| Compound | Case | Theory | Remark | Result |
|---|---|---|---|---|
| reaction MoCp(CO)2(NO)* → MoCp(CO)2* + NO* on Mo(110) | - | RPBE//rev-vdW-DF2 | an earlier saddle may be higher; it probably has a faster way to split | transition-state energy relative to the adsorbed reactant 0.55 eV; transition-state level on the energy profile, with the gas-phase reactant as zero -2.95 eV |
| elementary step Ru(acac)(CO)$_{2}$* → Ru(CO)$_{2}$* + acac* over Ru(10-15) | acac: acetylacetonate | rev-vdW-DF2 | this method missed its lab check; the barrier may be far too high, as the path may not begin at the reactant's lowest pose; DFT didn't follow the whole path | transition-state energy relative to the adsorbed reactant 0.84 eV |